| crystal | space group | method | result |
|---|---|---|---|
| KLi4Zn3F12 | Im-3 | r²SCAN | Zn local moment 0.11 μ_B; F local moment 0.06 μ_B |
| BaZnOSe | Cmcm | r²SCAN | calculated volume deformation potential of the minimum direct band gap -2.83 eV; inverse volume compressibility 58.4 GPa |
| La₂NiRh₂Si₃ | Amm2 | r²SCAN | average La Bader charge 1.52 e; average Ni Bader charge -0.72 e; average Rh Bader charge -0.94 e; average Si Bader charge -0.15 e |
| Mg2CrO4 | C2/c | r2SCAN+U | elastic constant C46 2.1 GPa |
| LaPdCu | C2/m | r²SCAN | real part of the dielectric function at 633 nm 2.1; imaginary part of the dielectric constant at a wavelength of 633 nm 15 |
| RbAgS | Cmcm | r2SCAN+rVV10 | electron m* (∥ c) 0.36 m_e; electron m* (∥ b) 0.61 m_e; effective mass of electrons along the crystallographic a axis 1.2 m_e |
| Cs₂UNb₃O₁₂ | R3̄m | HSE | magnitude of the largest O magnetic moment within atomic spheres 0.13 μ_B |
| Na₂HfSi₂O₇ | P1̄ | r²SCAN | bulk-to-shear modulus ratio 1.57; P-wave velocity VP 5.08 km/s; transverse sound velocity 2.98 km/s; vm 3.31 km/s; Debye temperature 426 K; minimum phonon thermal conductivity 1.1 W/m·K |
| Ca₂MnAl₂Si₃O₁₃ | P2₁/m | r2SCAN+U | 300 K effective density of valence-band states NV 1.7e+21 cm^-3; E(VB) − E(VB−1) in the spin channel of the valence-band maximum 0.00 eV; E_VBM − E_VBM(opposite spin) 0.01 eV |
| SrRuIrSn₂ | P4/nmm | r²SCAN | (ρλ)_max (worst transport axis) 38.3 ×10⁻¹⁶ Ω m² |
| K₄Na₂TeO₆ | P2₁/c | r²SCAN | non-SOC r2SCAN band gap 3.13 eV |
| Ca₃Pd₂Zn₂ | Pbcm | r²SCAN | intraband plasma frequency 2.67 eV; vF,rms 3.46 ×10⁵ m/s; ρ0λ product 26.1 ×10⁻¹⁶ Ω m²; ωp,min 2.40 eV; max. plasma freq. 2.85 eV; ρλ along the most favorable axis 22.5 ×10⁻¹⁶ Ω m² |
| NaBiWMoO8 | I-4 | r2SCAN shifted to the HSE06 gap | photon energy hν at the 1 per micron onset of direct absorption 4.28 eV; calculated E_onset − Eg 0.54 eV; photon energy hν at the 10 per micron onset of direct absorption 4.28 eV; direct absorption coefficient at 589 nm 0.00 per μm; theoretical maximum power conversion efficiency of a 0.5 μm thick solar cell from direct absorption 0.0 % |
| BiMg₂VO₆ | Cmcm | r²SCAN | average Bader volume of Bi 21.6 Å³; average Bader volume of Mg 5.0 Å³; average Bader volume of V 7.3 Å³; average Bader volume of O 15.6 Å³ |
| Sc3Mg2Ru | P4/mmm | r²SCAN | ΔEf -0.30 eV per atom |
| Ba₄GeI₃ | P2/c | r2SCAN+rVV10 | intraband plasma frequency 2.36 eV; vF,rms 5.03 ×10⁵ m/s; ρ0λ product 45.4 ×10⁻¹⁶ Ω m²; ωp,min 2.26 eV; max. plasma freq. 2.51 eV; ρλ along the most favorable axis 39.6 ×10⁻¹⁶ Ω m² |